Calculated properties

## amorphous HfO2 with 6.7 OH per nm², C atom (bonded to 3 H and Al; one of 2 alike) of intact adsorbed AlHMe2, coverage 0.84 per nm²
r2SCAN ΔSCF on r2SCAN+rVV10 geometries results
remark: not checked against measurements; one small patch, and a learned potential made the glass
core-level C 1s binding-energy shift (relative to C bonded to 3 H and Al in gaseous AlHMe2): -1.95 eV
initial-state part of the C 1s shift (relative to C bonded to 3 H and Al in gaseous AlHMe2): -0.77 eV
final-state (screening) part of the C 1s shift (relative to C bonded to 3 H and Al in gaseous AlHMe2): -1.18 eV

## α-cristobalite SiO2(101) surface with 4.9 single silanol groups per nm², C atom (in C4H10O2Sb; bonded to 2 H, O and C; C-O 1.44 Å, C-C 1.51 Å) of the adsorbed product of the step O-H* + Sb(OEt)3 → O-Sb(OEt)2* + EtOH, coverage 0.61 per nm²
PBEsol ΔSCF on r2SCAN+rVV10 geometries results
remark: not checked against measurements; the product may have lower forms; less sure, as electrons probably drifted into a level that the hole pulls down
core-level C 1s binding-energy shift (relative to C bonded to 2 H, O and C in gaseous Sb(OEt)3): 0.20 eV